First-principles data

ωB97X-D3(BJ) run on gas-phase adduct of InCl2F with HCl preceding protonolysis to InCl3 and HF, singlet state finished: H-F internuclear distance for the bond formed in going from reactants to products = 1.90 Å, Mayer bond order of the H–F bond formed in the reaction = 0.05
transition-state theory on r2SCAN+rVV10 run on ZrO2(-111) (monoclinic, fluorinated surface, 18.0 F/nm²), ligand transfer F* + BBr3 → Br* + BFBr2, which hands Br to a top Zr atom (originally bonded to 5 F and 3 O), periodic surface cell, 1.33 nm² in area (remark: this method missed its lab check on barriers; a higher saddle may lie on the way; the starting site has a lower form; the surface is metastable, as it has a lower form) finished: log10 of the rate of passing over the activation barrier in s⁻¹ per available site, gas reactant at 1 Torr, 150 °C = 0.8, log10 of the rate of passing over the activation barrier in s⁻¹ per available site, gas reactant at 1 Torr, 250 °C = 0.8, log10 of the rate of passing over the activation barrier in s⁻¹ per available site, gas reactant at 1 Torr, 350 °C = 0.8, lg(k/s⁻¹) at 150 °C, reactant already adsorbed = 7.3, lg(k/s⁻¹) at 250 °C, reactant already adsorbed = 8.2, lg(k/s⁻¹) at 350 °C, reactant already adsorbed = 8.8
r²SCAN run on amorphous In-Ga-Zn-O (In:Ga:Zn = 2:3:1), O atom (of those within 4 Å) whose 1s level changes most at an O vacancy holding one H (charge -1; with two electrons trapped on metals) (remark: such values missed their lab check; a learned potential made the glass; some sites may ionize in a larger cell; some sites aren't minima in HSE06; some sites include a lasting rearrangement of the glass; most sites are probably less stable than at charge +1) finished: mean absolute value of C_Q(O-17) over the 6 sites bonded to 2 In, 1 Ga plus 1 Zn = 2.66 MHz, unsigned ¹⁷O QCC (C_Q), avg. of the 3 O(1 In, 2 Ga) sites = 5.57 MHz, mean absolute value of C_Q(O-17) over the 3 sites bonded to 1 In, 1 Ga plus 1 Zn = 3.94 MHz
HSE06 on r2SCAN geometries run on amorphous In-Ga-Zn-O (In:Ga:Zn = 3:1:1), O atom (bonded to 4 In; 3.41 Å from the defect) at an O vacancy (charge 0; the missing O was bonded to 2 In and 1 Ga; nearest metals In at 1.6 Å, Ga at 1.7 Å, In at 2.2 Å, In at 3.1 Å and Zn at 3.5 Å) (remark: such values missed their lab check; a learned potential made the glass; the sign means little, as η is near 1) finished: nuclear quadrupole coupling constant C_Q of ¹⁷O = 1.73 MHz
r2SCAN+rVV10 run on Ge(111):H (1 H per top Ge), etch step Br2(g) → Br (on a further Ge) + Br (on the site's own Ge), with the surface's Ge-Ge and Ge-Ge (the named bond) parted, and Ge-H formed (the first reaction of Br2 near the Ge-Ge back bond of (*Ge)3GeH), simulation box with 1.25 nm² in-plane area finished: ΔZPE‡ (relative to the adsorbed state) = -0.04 eV, transition-state ZPVE relative to that of the separated reactants = -0.04 eV, ZPE correction to E_ads (before reaction) = -0.01 eV, ZPE(product) − ZPE(separated reactants) = -0.01 eV
ωB97M-V/C-PCM//B3LYP-D4 with no outer waters run on the aqueous equilibrium [Ge(H2O)4]²⁺ + C2O4²⁻ ⇌ [Ge(C2O4)(H2O)] + 3 H2O, ligand, in any protonation state: oxalate (remark: the same calculation in ωB97M-V/SMD missed its lab check) finished: log10 of the complex formation constant at 25 °C = 38.9
RPBE ΔSCF on r2SCAN+rVV10 geometries run on half-monolayer (2×1) phase of O in triply coordinated sites on Mo(110), surface Mo atom (bonded to O and 10 Mo, and to 2 F of the adsorbate; 1.1 Å below the adsorbate-free surface's top heavy atom) beside reacted ClF3 (split into Cl (on Mo) and 3 × F (on Mo)), surface coverage 0.89 nm⁻² (remark: its lab check passed, but had no case like this; other products may be lower) finished: EB(Mo 3d5/2) (EF = 0, calibrated to one experimental line) = 228.50 eV, ΔBE(Mo 3d5/2) vs. the substrate peak = 0.60 eV
RPBE on r2SCAN geometries run on RhAl (space group Pm-3m, #221), vacancy-mediated Co diffusion, substituting for Rh, as a complex with a vacant Rh site finished: magnetic moment of Co in the lowest-energy state = 0 Bohr magnetons